Q: What does MS1 give for Br2IRb (#166) (uniaxial [0001] strain of -1.2%)?
A: The strain energy is 0.191 meV/atom and the uniaxial stress (tension positive) is -0.093 GPa.

Task: estimate the HSE06 result for MgY3Rh3Zn2 intermetallic (#38).
Answer: computed band gap 0.0 eV

Task: estimate the GGA-PBEsol result for MnFe2In3 (P4/mmm) (remark: not the ground state).
Answer: electronic density of states near the Fermi level (within about 0.2 eV) 1.087 states/eV per atom, spin polarisation near the Fermi level -57.91 %, maximum site-projected spin moment 3.068 μB, M_orb for the most magnetic atomic species 0.019 μB, Hill-averaged shear modulus G_H 41.35 GPa and aggregate Young's modulus Y (VRH) 109.2 GPa

Q: What does HSE06 give for SnF2 (P4/nmm) (on the lattice of PbF2)?
A: The computed band gap is 4.3 eV.

Task: estimate the optB88-vdW result for S4Se2Sn2Ti (#8).
Answer: computed direct band gap 0.730 eV

Q: What does HSE06+D3 give for GaIn7S4Se4 (#156)?
A: The computed band gap is 1.5 eV.

Task: estimate the SCAN result for Ni2AuSn intermetallic (#38).
Answer: computed band gap 0.0 eV

Task: estimate the GGA-PBEsol result for the indium gallium phosphide InGa4P5 (#8).
Answer: atomic volume 21 Å3/atom

Task: estimate the r²SCAN result for Fe2MnNi (Fm-3m).
Answer: computed band gap 0.0 eV

Q: What does GGA-PBEsol give for Pb2S2SeZn (#36) ((001) biaxial strain, ε = -1%)?
A: The directionally averaged hole effective mass (harmonic mean) is 0.856 m₀, the strain energy is 1.469 meV/atom and the half-trace of the in-plane stress tensor (compression negative) is -0.798 GPa.

Q: What does SevenNet-0 (machine-learned potential) give for the strontium cadmium arsenide SrCd2As2 (#164) (uniaxial [0001] strain of +0.8%)?
A: The lowest optical phonon frequency at Γ (imaginary shown as negative) is 51.48 cm⁻¹.

Task: estimate the DD-RSH-CAM result for Sr2Nb2O7 (Cmc21).
Answer: computed band gap 5.5 eV
In the lab, Sr2Nb2O7 (Cmc21) shows a band gap of 3.9 eV (layered perovskite).